{"compound": "MnPt3O8", "space_group": "R-3m", "method": "r2SCAN+rVV10", "modulus of elasticity in shear [GPa]": 51.7, "Young's modulus E [GPa]": 130, "Poisson ratio": 0.26, "crystallographic density Dx [g/cm^3]": 9.27, "hydrostatic bulk modulus [GPa]": 54.5, "universal anisotropy index A^U": 8.4}
{"compound": "CuNiCrO4", "space_group": "Imma", "method": "r2SCAN+U", "modulus of elasticity in shear [GPa]": 60.8, "Young's modulus E [GPa]": 165, "Poisson ratio": 0.36, "crystallographic density Dx [g/cm^3]": 5.66, "hydrostatic bulk modulus [GPa]": 187, "universal anisotropy index A^U": 0.68}
{"compound": "MoTiC2", "space_group": "R3m", "method": "r²SCAN", "modulus of elasticity in shear [GPa]": 219, "Young's modulus E [GPa]": 532, "Poisson ratio": 0.21, "crystallographic density Dx [g/cm^3]": 6.79, "hydrostatic bulk modulus [GPa]": 309, "universal anisotropy index A^U": 0.03}
{"compound": "C10H14CoN8O2", "space_group": "P-1", "method": "r2SCAN+rVV10", "modulus of elasticity in shear [GPa]": 7.5, "Young's modulus E [GPa]": 19.6, "Poisson ratio": 0.31, "crystallographic density Dx [g/cm^3]": 1.67, "hydrostatic bulk modulus [GPa]": 15.0, "universal anisotropy index A^U": 3.2}
{"compound": "VTi4", "space_group": "P-1", "method": "r²SCAN", "modulus of elasticity in shear [GPa]": 32.7, "Young's modulus E [GPa]": 89.3, "Poisson ratio": 0.37, "crystallographic density Dx [g/cm^3]": 4.80, "hydrostatic bulk modulus [GPa]": 111, "universal anisotropy index A^U": 1.9}
{"compound": "Rh3YP", "space_group": "I4mm", "method": "r²SCAN", "modulus of elasticity in shear [GPa]": 56.8, "Young's modulus E [GPa]": 154, "Poisson ratio": 0.36, "crystallographic density Dx [g/cm^3]": 8.71, "hydrostatic bulk modulus [GPa]": 181, "universal anisotropy index A^U": 0.48}
{"compound": "Fe2Ca3Ge4", "space_group": "C2/m", "method": "r²SCAN", "modulus of elasticity in shear [GPa]": 42.0, "Young's modulus E [GPa]": 102, "Poisson ratio": 0.22, "crystallographic density Dx [g/cm^3]": 4.67, "hydrostatic bulk modulus [GPa]": 59.2, "universal anisotropy index A^U": 0.57}
{"compound": "Mn2WSi", "space_group": "P4/mmm", "method": "r²SCAN", "modulus of elasticity in shear [GPa]": 163, "Young's modulus E [GPa]": 412, "Poisson ratio": 0.26, "crystallographic density Dx [g/cm^3]": 11.2, "hydrostatic bulk modulus [GPa]": 292, "universal anisotropy index A^U": 0.02}
{"compound": "RhY2Ge2", "space_group": "C2/m", "method": "r²SCAN", "modulus of elasticity in shear [GPa]": 56.5, "Young's modulus E [GPa]": 143, "Poisson ratio": 0.27, "crystallographic density Dx [g/cm^3]": 6.86, "hydrostatic bulk modulus [GPa]": 101, "universal anisotropy index A^U": 0.12}
{"compound": "LaSiF", "space_group": "Cmcm", "method": "r²SCAN", "modulus of elasticity in shear [GPa]": 54.4, "Young's modulus E [GPa]": 136, "Poisson ratio": 0.25, "crystallographic density Dx [g/cm^3]": 5.32, "hydrostatic bulk modulus [GPa]": 91.9, "universal anisotropy index A^U": 0.36}
{"compound": "PtIr9V2", "space_group": "P4/mmm", "method": "r²SCAN", "modulus of elasticity in shear [GPa]": 207, "Young's modulus E [GPa]": 518, "Poisson ratio": 0.25, "crystallographic density Dx [g/cm^3]": 20, "hydrostatic bulk modulus [GPa]": 345, "universal anisotropy index A^U": 0.27}
{"compound": "Al6Fe6Sc", "space_group": "Immm", "method": "r²SCAN", "modulus of elasticity in shear [GPa]": 89.0, "Young's modulus E [GPa]": 217, "Poisson ratio": 0.22, "crystallographic density Dx [g/cm^3]": 5.04, "hydrostatic bulk modulus [GPa]": 128, "universal anisotropy index A^U": 0.88}
{"compound": "ZnPt2ScLa", "space_group": "I-4m2", "method": "r²SCAN", "modulus of elasticity in shear [GPa]": 17.6, "Young's modulus E [GPa]": 50.1, "Poisson ratio": 0.42, "crystallographic density Dx [g/cm^3]": 10.2, "hydrostatic bulk modulus [GPa]": 108, "universal anisotropy index A^U": 2.1}
{"compound": "Mn4ZrHf", "space_group": "R3m", "method": "r²SCAN", "modulus of elasticity in shear [GPa]": 86.1, "Young's modulus E [GPa]": 184, "Poisson ratio": 0.07, "crystallographic density Dx [g/cm^3]": 8.41, "hydrostatic bulk modulus [GPa]": 70.8, "universal anisotropy index A^U": 0.09}
{"compound": "W6NaCCl18", "space_group": "P1", "method": "r2SCAN+U+rVV10", "modulus of elasticity in shear [GPa]": 11.2, "Young's modulus E [GPa]": 27.6, "Poisson ratio": 0.24, "crystallographic density Dx [g/cm^3]": 4.71, "hydrostatic bulk modulus [GPa]": 17.2, "universal anisotropy index A^U": 0.07}
{"compound": "La8PtGa2", "space_group": "C2/m", "method": "r²SCAN", "modulus of elasticity in shear [GPa]": 14.8, "Young's modulus E [GPa]": 39.6, "Poisson ratio": 0.34, "crystallographic density Dx [g/cm^3]": 7.10, "hydrostatic bulk modulus [GPa]": 39.1, "universal anisotropy index A^U": 1.2}